| Crystal | Space group | Case | Method | Remark | Result | measured |
|---|---|---|---|---|---|---|
| Ga2MgY6Zn3 | #8 | - | SevenNet-l3i5 (machine-learned potential) | - | volume 23.5 A^3/atom | - |
| chalcopyrite AgGaTe2 | - | Ta dopant on an Ag site, 1/8 substitution | HSE12s | - | calculated widest DOS gap near the Fermi level EF 0.644 eV; calculated energy separation between the highest filled and lowest empty states 0.000 eV | undoped AgGaTe2 (chalcopyrite, I-42d): band gap 1.32 eV (298 K, direct) |
| BaRa3Te4 | Pm-3m | - | HSEsol+SOC | - | polycrystalline longitudinal sound velocity 2.972 km/s; isotropic aggregate VS 1.668 km/s; θD from elastic constants 155.5 K | - |
| AsBiSr2Zn | #2 | Ca dopant on a Sr site (3-fold site), 1/12 substitution | r2SCAN meta-GGA | - | cell length a 4.528 Å; b-axis lattice constant 7.713 Å; unit-cell parameter c 9.525 Å; average distance from the dopant site to its 3 nearest neighbors 2.938 Å; relative change in volume per atom -0.891 % | - |
| AgAu3La4 | #6 | Hf dopant on a La site (site 4 of 4), 1/16 substitution | DFT (PBEsol) | - | density of states N(E) averaged over approximately EF ± 0.4 eV 0.890 states/eV per atom | - |
| C2SnZr3 MAX phase | - | Sc dopant on a Zr site (3-fold site), 1/18 substitution | r2SCAN+SOC | doubtful | substitution energy E_sub 0.04 eV | - |
| Ba7Bi3O2 | #139 | neutral N interstitial defect, 24-atom host supercell, chemical potentials taken from the elemental phases | MACE-MPA-0 (machine-learned potential) | - | formation energy E_f 0.51 eV | - |
| Zn3Zr | #194 | neutral antisite Zn on the Zr sublattice, zinc-rich, 24 atoms/cell | r2SCAN meta-GGA | - | formation energy E_f 0.93 eV | - |
| Fe2BiSbO8 | Immm | - | HSE12 | not the ground state | largest single-site spin moment (m_max) 4.264 μ_B | - |
| IrCo3Ni | R3m | (11-20) surface, 3.8 Å film | r2SCAN meta-GGA | - | E_surf 2.54 J/m^2 | - |
| Bi2Sb2Se3Te3 | - | neutral Sb-on-Te antisite (6-fold site) in a sheet, 20-atom cell | HSE06 hybrid DFT | - | ionization energy 5.44 eV | - |
| GeSi7 | P2/c | As substituting for Ge, 1 in 4 | DFT-LDA | - | calculated widest DOS gap near the Fermi level EF 0.415 eV; calculated energy separation between the highest filled and lowest empty states 0.000 eV | - |
| Pt5Sn (100) | #12 | 8.3-Å-thick slab | r2SCAN meta-GGA | - | workfunction 5.08 eV | - |
| Al3Co3NbTa | #99 | Ru dopant on a Co site (next to 4 Al, 4 Co and 4 Ta), 1/12 substitution | r2SCAN+rVV10 | doubtful: it includes the strain energy of another functional's geometry | substitution energy E_sub -0.91 eV | - |
| Ag5ZnIn | P4/mmm | - | HSE03 | - | density of states N(E) averaged over approximately EF ± 0.4 eV 0.306 states/eV per atom | - |
| Cs3KTe2Cl8I4 | P-4m2 | - | r2SCAN meta-GGA | - | directionally averaged hole effective mass (harmonic mean) 1.366 m_e; optical transition energy (median) 4.980 eV | - |
| AgPt4 | #12 | - | WC | - | volume 15.4 A^3/atom | - |
| NiRh2 | #164 | - | r2SCAN meta-GGA | - | density of states N(E) averaged over approximately EF ± 0.2 eV 1.264 states/eV per atom; electron spin polarization in an energy window around EF -20.09 %; largest single-site spin moment (m_max) 0.840 μ_B | - |
| SeTe2 | #160 | two-dimensional (2D) nanosheet, 2L | rVV10 | - | cleavage energy Ecl 0.48 J/m^2 | - |
| Cu3NiPt (010) | #44 | 7.0-Å-thick slab | DFT-LDA | - | density of states N(E) averaged over approximately EF ± 0.2 eV 0.962 states/eV per atom | - |
| CoMgZr | #63 | - | r2SCAN+rVV10 | - | ΔHf -0.12 eV/atom | - |
| CoIn2Sc3 | #123 | - | r2SCAN meta-GGA | - | density of states N(E) averaged over approximately EF ± 0.4 eV 0.395 states/eV per atom; electron spin polarization in an energy window around EF 2.32 %; largest single-site spin moment (m_max) 1.588 μ_B | - |
| AlGa2Sb3 (100) | #36 | 6.5-Å-thick slab | HSE06 hybrid DFT | - | calculated minimum direct energy gap 1.603 eV | - |
| C16Ca3Mg5 | #69 | - | DFT (PBEsol) | - | volume 14.3 A^3/atom | - |
| HgTe2Zn | #156 | - | Stillinger-Weber (force field) | - | C44 13.67 GPa; ν (Hill average) 0.341; polycrystalline longitudinal sound velocity 3.179 km/s; isotropic aggregate VS 1.563 km/s; θD from elastic constants 166.5 K | - |
| Co2Ir (11-20) | #187 | 6.5-Å-thick slab | HISS | not the ground state; doubtful: the run may have ended in a false, metastable or unconverged electronic or spin state | electron spin polarization in an energy window around EF 57.76 %; largest single-site spin moment (m_max) 2.395 μ_B | - |
| AgCl6Li2Mn | #1 | - | r2SCAN meta-GGA | - | largest single-site spin moment (m_max) 3.881 μ_B | - |
| La2AlSi2 | P4/mbm | neutral Al vacancy, 30-atom cell, from the pure elements | DFT (PBEsol) | - | formation energy E_f 1.68 eV | - |
| AlH6LiRb2 | #225 | Cs dopant on a Rb site, 1/8 substitution | HSE06 hybrid DFT | - | substitution energy E_sub 0.18 eV | - |
| TeZn | #166 | two-dimensional (2D) nanosheet, 2L | HSE06+D3 | - | CBM depth below vacuum 3.76 eV | TeZn (F-43m): electron affinity 3.5 eV (approximate value) |
| phi-AgIn2 | #140 | Ga dopant on an Ag site, 1/8 substitution | SG4 | - | density of states N(E) averaged over approximately EF ± 0.4 eV 0.361 states/eV per atom | - |
| ScNi2P2 | I4/mmm | - | r2SCAN meta-GGA | - | density of states N(E) averaged over approximately EF ± 0.4 eV 0.323 states/eV per atom | - |